Computed values

Calculations on Cu3NbSe2S2 (Cmm2) with HSE06+D3 yield a formation energy of -0.58 eV per atom.
With r2SCAN, we obtain for BiSbO4 (P21/c) a formation energy of -1.48 eV per atom.
With HSE06, we obtain for Zn2GaO2N (Cmc21) a formation energy of -1.20 eV per atom.
With HSE06, we obtain for Ba2La2O5 (Cmce) a formation energy of -3.05 eV per atom.
Calculations on Ca8Fe5Al3O20 (P1) with r2SCAN+U yield a formation energy of -2.79 eV per atom.
Calculations on low-temperature monoclinic BiPO4 with r2SCAN yield a formation energy of -2.09 eV per atom. Experimentally, it has a formation enthalpy of -1173 kJ/mol (monoclinic).
With r2SCAN, we obtain for Ti30V6C36N (Cm) (no spin) a formation energy of -0.89 eV per atom.
With r2SCAN+rVV10, we obtain for ThSc2Co (Cmcm) a formation energy of -0.11 eV per atom.